Computed values

amorphous SiO₂ with an OH coverage of 4.1 nm⁻², etch step (*O)3Si(OH) + H2O(g) + H2O(g) → (*O)2Si(OH)2 + *OH + H2O(g) (H2O breaking the Si-O back bond, with a second H2O as the proton's relay), at a site where one Si atom starts bonded to O at 1.59, O at 1.61, O at 1.64, O at 1.65 Å, 1.45 nm² cell by rev-vdW-DF2//r2SCAN+rVV10 (remark: not checked against measurements; a better way to the gas may need less; one patch of a glass that a learned potential made; one site of one small amorphous model; the surface is metastable, as it has a lower form) -> desorption energy of the gaseous product 0.68 eV
H/Si(111) at a coverage of one H on every top-layer Si atom, etch step (*Si)3Si• + Br2(g) → (*Si)3SiBr + Br(g) (the dangling bond taking Br from Br2), 1.15 nm² cell by HSE06-D3(BJ)//r2SCAN+rVV10 with a ωB97M-V cluster correction (remark: not checked against measurements; its electronic state is in doubt) -> desorption energy of the gaseous product 0.29 eV
β-Si₃N₄(0001) with surface group densities of 6.0 nm⁻² for OH and 6.0 nm⁻² for NH, etch step (*N)2(*NH)SiF + HF(g) + HF(g) → (*N)(*NH)SiF2 + *NH + HF(g) (HF breaking the Si-N back bond (to *N), with a second HF as the proton's relay), 1.50 nm² cell by HSE06-D3(BJ)//r2SCAN+rVV10 (remark: not checked against measurements; a better way to the gas may need less; the surface is metastable, as it has a lower form) -> desorption energy of the gaseous product 0.22 eV
fluorinated (1̄11) surface of monoclinic HfO₂ with 18.3 F atoms per nm², ligand transfer F* + SiCl2(CH3)2 → Cl* + SiFCl(CH3)2, which hands Cl to a top Hf atom (originally bonded to 5 F and 3 O), 1.31 nm² cell by HSE06-D3(BJ)//r2SCAN+rVV10 (remark: not checked against measurements; includes a rearrangement after desorption; the ligand ends on another atom; the starting site has a lower form; the surface is metastable, as it has a lower form) -> desorption energy of the gaseous product -0.63 eV